Computed values

ordered InAs0.125P0.875 [Pm] (bands: hse06, direction: fastest, kelvin: 300, field: 100, length: 50) was studied in ensemble Monte Carlo (on r²SCAN's valleys corrected by HSE06), where its maximum electron drift velocity equals 2.50 10⁷ cm/s, its field E at which electron vd reaches 90% of v_max equals 7.4 kV/cm, its electric field at peak electron drift velocity equals 10 kV/cm, its percentage fall in electron velocity from its maximum on doubling the field equals 36 %, its electron drift velocity under an applied field of 100 kV/cm equals 0.59 10⁷ cm/s and its mean electron energy ⟨E⟩ (F = 100 kV/cm) equals 0.772 eV. Within ensemble Monte Carlo (on r²SCAN's valleys corrected by HSE06), SrZnO2 [Pnma] (bands: hse06, direction: fastest, kelvin: 300, field: 100, length: 50) is found to have a maximum electron drift velocity of 2.00 10⁷ cm/s, a field E at which electron vd reaches 90% of v_max of 340 kV/cm, an electric field at peak electron drift velocity of 470 kV/cm, a percentage fall in electron velocity from its maximum on doubling the field of 30 %, an electron drift velocity under an applied field of 100 kV/cm of 0.90 10⁷ cm/s and a mean electron energy ⟨E⟩ (F = 100 kV/cm) of 0.051 eV. Within ensemble Monte Carlo (on r²SCAN's valleys corrected by HSE06), ordered Ga0.5Al1.5O3 [R-3] (bands: hse06, direction: fastest, kelvin: 300, field: 100, length: 50) is found to have a maximum electron drift velocity of 2.33 10⁷ cm/s, a field E at which electron vd reaches 90% of v_max of 670 kV/cm, an electron drift velocity under an applied field of 100 kV/cm of 1.19 10⁷ cm/s, a mean electron energy ⟨E⟩ (F = 100 kV/cm) of 0.057 eV, a transient electron drift velocity averaged over the initial 50 nm at 100 kV/cm of 1.12 10⁷ cm/s and a Monte Carlo electron mobility along the field of 290 cm²/(V s).